Computed values

## SnV₄Nb [No. 216]
r2SCAN results
⟨q_Bader⟩(Nb): 0.36 e
⟨q_Bader⟩(V): 0.07 e
⟨q_Bader⟩(Sn): -0.62 e

## Ba3Sr3As2P4 [P-62m]
r2SCAN+rVV10 results
⟨q_Bader⟩(Ba): 1.26 e
⟨q_Bader⟩(Sr): 1.44 e
⟨q_Bader⟩(As): -1.33 e
⟨q_Bader⟩(P): -1.36 e

## pyrite-type RhSe2 [Pa-3]
r2SCAN results
⟨q_Bader⟩(Rh): 0.25 e
⟨q_Bader⟩(Se): -0.12 e

## Zn₃AuCu [No. 63]
r2SCAN results
⟨q_Bader⟩(Cu): 0.09 e
⟨q_Bader⟩(Au): -0.83 e
⟨q_Bader⟩(Zn): 0.25 e

## Ga₃PdV₁₂ [No. 47]
r2SCAN results
⟨q_Bader⟩(V): 0.45 e
⟨q_Bader⟩(Pd): -1.84 e
⟨q_Bader⟩(Ga): -1.18 e

## Sn₄PSe₃ [No. 13]
r2SCAN+rVV10 results
⟨q_Bader⟩(Sn): 0.91 e
⟨q_Bader⟩(P): -1.01 e
⟨q_Bader⟩(Se): -0.87 e

## BaAgZnF7 [P21/c]
r2SCAN results
⟨q_Bader⟩(Ag): 1.57 e
⟨q_Bader⟩(Ba): 1.77 e
⟨q_Bader⟩(Zn): 1.53 e
⟨q_Bader⟩(F): -0.70 e

## GaNi₄Sc [No. 216]
r2SCAN results
⟨q_Bader⟩(Sc): 1.57 e
⟨q_Bader⟩(Ni): -0.43 e
⟨q_Bader⟩(Ga): 0.14 e

## MgSb₆S₈I₄ [No. 2]
r2SCAN+rVV10 results
⟨q_Bader⟩(Mg): 1.70 e
⟨q_Bader⟩(Sb): 1.22 e
⟨q_Bader⟩(S): -0.92 e
⟨q_Bader⟩(I): -0.43 e

## Cu₂K₃HP₄O₁₄ [No. 2]
r2SCAN+U results
⟨q_Bader⟩(K): 0.89 e
⟨q_Bader⟩(Cu): 1.33 e
⟨q_Bader⟩(H): 0.66 e
⟨q_Bader⟩(P): 3.86 e
⟨q_Bader⟩(O): -1.53 e

## InAuPt₂ [No. 47]
r2SCAN results
⟨q_Bader⟩(Pt): -0.45 e
⟨q_Bader⟩(Au): -0.11 e
⟨q_Bader⟩(In): 1.01 e

## ScY₃Sr₃S₈ [No. 166]
r2SCAN results
⟨q_Bader⟩(Sr): 1.46 e
⟨q_Bader⟩(Y): 1.92 e
⟨q_Bader⟩(Sc): 1.83 e
⟨q_Bader⟩(S): -1.50 e

## Sc3GaO [Pm-3m]
r2SCAN results
⟨q_Bader⟩(Sc): 1.33 e
⟨q_Bader⟩(Ga): -2.38 e
⟨q_Bader⟩(O): -1.62 e

## Ga₃InRh₄ [No. 139]
r2SCAN results
⟨q_Bader⟩(Rh): -0.67 e
⟨q_Bader⟩(In): 0.76 e
⟨q_Bader⟩(Ga): 0.63 e

## GaZnAu₆Ba₂ [No. 166]
r2SCAN results
⟨q_Bader⟩(Ba): 1.41 e
⟨q_Bader⟩(Au): -0.66 e
⟨q_Bader⟩(Zn): 0.49 e
⟨q_Bader⟩(Ga): 0.66 e

## Ga₃IrY₃Ge₂ [No. 189]
r2SCAN results
⟨q_Bader⟩(Y): 1.62 e
⟨q_Bader⟩(Ir): -1.75 e
⟨q_Bader⟩(Ga): 0.02 e
⟨q_Bader⟩(Ge): -1.59 e

## InBa₂O₃I [No. 129]
r2SCAN+rVV10 results
⟨q_Bader⟩(Ba): 1.52 e
⟨q_Bader⟩(In): 1.83 e
⟨q_Bader⟩(O): -1.38 e
⟨q_Bader⟩(I): -0.72 e

## YbB₁₂ (ytterbium dodecaboride) [No. 225]
r2SCAN results
⟨q_Bader⟩(Yb): 1.65 e
⟨q_Bader⟩(B): -0.14 e

## RuZn5 [Cmmm]
r2SCAN results
⟨q_Bader⟩(Ru): -0.52 e
⟨q_Bader⟩(Zn): 0.10 e

## K₂WSe₄ (potassium tetraselenotungstate) [No. 62]
r2SCAN+rVV10 results
⟨q_Bader⟩(K): 0.84 e
⟨q_Bader⟩(W): 1.46 e
⟨q_Bader⟩(Se): -0.78 e

## ZrCuLiSe₃ [No. 11]
r2SCAN results
⟨q_Bader⟩(Li): 0.92 e
⟨q_Bader⟩(Cu): 0.28 e
⟨q_Bader⟩(Zr): 2.01 e
⟨q_Bader⟩(Se): -1.07 e

## Y3NiIr [C2/m]
r2SCAN results
⟨q_Bader⟩(Y): 1.35 e
⟨q_Bader⟩(Ni): -1.46 e
⟨q_Bader⟩(Ir): -2.59 e

## Ga₂AgCsBr₈ [No. 147]
r2SCAN+rVV10 results
⟨q_Bader⟩(Cs): 0.87 e
⟨q_Bader⟩(Ag): 0.55 e
⟨q_Bader⟩(Ga): 1.39 e
⟨q_Bader⟩(Br): -0.53 e

## MoBr₂Cl [No. 59]
r2SCAN+U+rVV10 results
⟨q_Bader⟩(Mo): 1.58 e
⟨q_Bader⟩(Br): -0.50 e
⟨q_Bader⟩(Cl): -0.58 e